Simulation summary

Within HSE06 hybrid DFT, Ag8SbAsP (C2, monoclinic) (remark: doubtful: it includes the strain energy of another functional's geometry) is found to have an energy of formation of 0.1 eV per atom.

The (001) facet of Ag5Pd2 (C2/c, monoclinic) (11.0 Å thick film) was studied in PET-OMat-S (machine-learned potential), where its surface energy equals 1.1 J/m².

Within HSE06 hybrid DFT, the (100) facet of PdZr2H2 (I4/mmm, tetragonal) (6.3 Å thick film) (remark: doubtful: it includes the strain energy of another functional's geometry) is found to have a surface energy of 1.8 J/m².

Within M11-L, VSc2AsO8 (I-4m2, tetragonal) is found to have an onset of strong absorption (10 per μm) of 4.162 eV, a reflectance at 589 nm of 13.70 %, a refractive index at 589 nm of 2.176, an extinction coefficient at 589 nm of 0.000, a refractive index at 193 nm of 2.592 and an extinction coefficient at 193 nm of 1.155.

Within r²SCAN+SOC, a neutral ruthenium-on-tungsten antisite in RuWNbTi (Pmmm, orthorhombic) (32-atom host supercell) is found to have a density of states within about 0.4 eV of the Fermi level of 0.529 states/eV per atom.

A neutral indium monovacancy (site 3 of 4) in In3As2Sb (Pmm2, orthorhombic) (24-atom supercell, elemental reference states) was studied in r2SCAN meta-GGA, where its defect formation energy equals 3.0 eV.

Within HSE06 hybrid DFT, the (110) surface of NbRh (Pmma) (7.8 Å film) is found to have a calculated band gap of 0.0 eV. In experiments on bulk NbRh (L1_0, P4/mmm), the band gap is 0 eV (a metal, no gap).

Within HISS, a neutral gold-on-iridium antisite in Zn3AuIr2 (Cmmm, orthorhombic) (24-atom host supercell) is found to have a density of states within about 0.4 eV of the Fermi level of 0.161 states/eV per atom.